First-principles data

[DFT-PBEsol] hydroxylated α-cristobalite SiO2(101) (single silanols, 4.9 OH/nm²), band of the bend of OH bonded to Si (mixed with the Si-O stretch of OH bonded to Si; motion of the slab's own bonds; the lower in wavenumber of 2 such; 4 modes per cell) at the reacting site after the step O-H* + MoOCl4 → O-MoOCl3* + HCl, 1.6 nm² cell (remark: not checked against measurements; the product may have lower forms; rough, from few k-points): IR intensity per cell summed over both in-plane directions = 490 km/mol